Simulation summary

Nb4C3N (I4/mmm, #139)
functional: DFT (r2SCAN)
mass per unit volume: 7.86 g/cm^3
cohesive energy of the solid: 7.44 eV atom⁻¹
density of states at the Fermi level: 0.376 per eV per atom

CaCuVO4(OH) (P212121), temperature: 300
functional: DFT (r2SCAN)
r2SCAN BTE 4ph share of heat-carrying phonon scattering at T = 300 K: 12.4 %
phonon MFP at 50% of cumulative κ_L at 300 K from the Boltzmann transport equation with r2SCAN: 14.2 nm

Hf31C16N16 (R3m, #160), (10-11) face
functional: DFT (r2SCAN)
E_surf: 1.7 J/m^2

KGa4AlSnP6 (P3m1, #156), temperature: 300
functional: Boltzmann equation in PET-MAD, on a structure that the potential relaxed and DFT didn't
MLIP-BTE fraction of phonon thermal conductivity arising from intermode tunneling at 300 K: 0.77 %
τ_4ph⁻¹/τ_tot⁻¹ for heat-carrying phonons at T = 300 K (machine-learned potential, Boltzmann equation): 8.4 %
MLIP-BTE mean free path Λ_50 at 50% thermal conductivity accumulation at 300 K: 66.4 nm
lattice thermal conductivity κ_a at 300 K (Boltzmann transport, ML potential): 18.33 W/(m K)
MLIP-BTE κ_l ∥ b at 300 K: 18.33 W/(m K)
lattice contribution to the c-axis thermal conductivity at 300 K from Boltzmann transport theory with a machine learning potential (MLP): 3.77 W/(m K)

Li5Ti8O16 (P-42m, #111)
functional: DFT (r2SCAN)
remark: the magnetic order is undecided
net magnetization: 0.0 μ_B/atom

Ca2ReC2 (Pnma, #62)
functional: DFT (r2SCAN)
volume per atom: 18 Å³ per atom

antiperovskite Sr3BiN, temperature: 900, bands: hse06, carriers: holes, doping: 19
functional: AMSET without the carriers' screening of phonons (r²SCAN's bands fitted to HSE06's, with spin-orbit coupling)
p-type Seebeck coefficient S (10¹⁹ cm⁻³, 900 K, AMSET): 278 μV K⁻¹
maximum p-type power factor at 900 K from AMSET: 5.1 μW/(cm K²)
p-type PF_max (AMSET, best axis, 900 K): 5.1 μW/(cm K²)
AMSET peak σS² along the most favorable axis divided by σS² along the least favorable axis at equal p-type doping and 900 K: 1.0
ZT_max (p-type, T = 900 K, κ_ph assumed): 0.36

Li3(O2)F (R-3c)
functional: rev-vdW-DF2
mass per unit volume: 2.36 g/cm^3
energy relative to competing phases: 47 meV per atom

CuAu-ordered CuInTe2 (P-4m2, #115)
functional: DFT (r2SCAN)
compression modulus: 49 GPa
observed: CuInTe2 (chalcopyrite, I-42d): bulk modulus = 36 GPa

Sr4PbTe5 (R-3m)
functional: r²SCAN+rVV10
compression modulus: 38 GPa

marcasite-type OsP2 (Pnnm)
functional: hybrid DFT (HSE06)
theoretical minimum direct band gap: 1.81 eV

GaGe2SbTe6 (P-31c)
functional: hybrid DFT (HSE06)
theoretical energy gap: 0.8 eV

Rb3LiBr4 (Pmmn)
functional: r²SCAN+rVV10
enthalpy of formation: -1.9 eV atom⁻¹

BaTl2O (P4/nmm, #129), (110) face
functional: DFT (r2SCAN)
workfunction: 2.6 eV

RbBiO3 (R-3, #148)
functional: DFT (r2SCAN)
enthalpy of formation: -1.3 eV atom⁻¹

FeVO4-IV
functional: r²SCAN+U, with HSE06's ε∞
highest zone-centre vibrational frequency including the LO shift: 885 1/cm
refractive index for light polarised along the slowest principal axis: 2.82

Na5Ca3Pd (P-62m, #189), (21-30) face
functional: DFT (r2SCAN)
E_surf: 0.3 J/m^2

Te5Se (I4/mmm)
functional: r²SCAN+rVV10
intermediate-to-maximum principal plasma frequency ratio: 1
solar absorptance of a flat surface: 3 %
daylight transmittance at a film thickness of 10 nm: 28 %
plasmonic figure of merit −ε′/ε″ at 633 nm: 10.85
reflectivity at 633 nm: 97 %
reflectivity difference ΔR between polarisations at λ = 633 nm: 1 points

CaTiO3 (R-3c, #167)
functional: hybrid DFT (HSE06)
theoretical minimum direct band gap: 3.92 eV
mass per unit volume: 4.06 g/cm^3
energy relative to competing phases: 12 meV per atom
observed: CaTiO3 (orthorhombic perovskite, Pnma): smallest direct gap = 3.5 eV (Gamma-Gamma, approximate); CaTiO3 (perovskite, Pnma): density = 4.044 g/cm³ (at STP)

Be4B6O13 (I-43m, #217)
functional: DFT (r2SCAN)
enthalpy of formation: -2.7 eV atom⁻¹

TlScSe2 (R-3m, #166), temperature: 300
functional: Boltzmann equation in r²SCAN
average lattice thermal conductivity at 300 K from the Boltzmann transport equation with r2SCAN: 1.34 W/(m K)
lattice thermal conductivity along the least conductive direction at 300 K (BTE, r2SCAN): 0.88 W/(m K)
lattice thermal conductivity anisotropy ratio κ_max/κ_min at 300 K (BTE, r2SCAN): 1.78
r2SCAN BTE mode-averaged phonon linewidth normalized by frequency at 300 K: 5.50 %
coherence fraction κ_C/(κ_P + κ_C) at 300 K from r2SCAN BTE calculations: 7.00 %

TiMo3N (P4/nmm, #129)
functional: DFT (r2SCAN)
mass per unit volume: 8.70 g/cm^3
energy relative to competing phases: 90 meV per atom
cohesive energy of the solid: 5.96 eV atom⁻¹
density of states at the Fermi level: 0.55 per eV per atom

Al3BO6 (Pnma, #62)
functional: DFT (r2SCAN)
mass per unit volume: 3.78 g/cm^3
energy relative to competing phases: 18 meV per atom
cohesive energy of the solid: 6.52 eV atom⁻¹

Sr2GeI2 (P21/m, #11), temperature: 300
functional: Boltzmann equation in r²SCAN+rVV10
average lattice thermal conductivity at 300 K from the Boltzmann transport equation with r2SCAN: 0.99 W/(m K)
lattice thermal conductivity along the least conductive direction at 300 K (BTE, r2SCAN): 0.61 W/(m K)
lattice thermal conductivity anisotropy ratio κ_max/κ_min at 300 K (BTE, r2SCAN): 2.51
r2SCAN BTE mode-averaged phonon linewidth normalized by frequency at 300 K: 2.60 %
coherence fraction κ_C/(κ_P + κ_C) at 300 K from r2SCAN BTE calculations: 9.97 %

Cs2BeSnTe4 (Fddd, #70)
functional: r²SCAN+rVV10
volume per atom: 41 Å³ per atom

GaAl2SI5 (P-1, #2)
functional: DFT (r2SCAN)
volume per atom: 48 Å³ per atom

Bi3Ni2Sb3O14 (C2, #5)
functional: r²SCAN+U
rigidity modulus: 66.4 GPa
elastic modulus: 170 GPa

Hf4Al4C7 (P-3m1), spin-orbit: if heavy
functional: the Boltzmann equation for a metal (on r²SCAN's electron-phonon coupling, with PBEsol's spin-orbit correction)
intrinsic (phonon-limited) resistivity ρ_e-ph at T = 300 K (r²SCAN plus SOC correction, if any): 29.42 μΩ-cm
electron-phonon resistivity at 300 K along the direction of highest conductivity: 20.19 μΩ-cm
resistivity anisotropy ρ_max/ρ_min: 17.14
r2SCAN electron mean free path at 300 K, including any spin-orbit correction: 14.0 nm
Drude relaxation time at 300 K (r2SCAN, with any spin-orbit correction): 24.2 fs
300 K resistivity of 8-nm-wide square nanowires from r2SCAN, corrected for spin-orbit interaction where applicable: 41.0 μΩ-cm

YZr2B6 (P6/mmm), (30-32) surface
functional: DFT (r2SCAN)
E_surf: 2.8 J/m^2

Th2SiH2S (P-6m2, #187)
functional: DFT (r2SCAN)
enthalpy of formation: -1.1 eV atom⁻¹

Nb12Sn2GeSb (Fm-3, #202)
functional: DFT (r2SCAN)
volume per atom: 18 Å³ per atom

Ga2Al5P5S3 (Pmc21, #26)
functional: an optimally tuned hybrid (PBE-based, with a spin-orbit correction)
theoretical difference between the minimum direct gap and the fundamental gap with the optimally tuned hybrid functional: 0.26 eV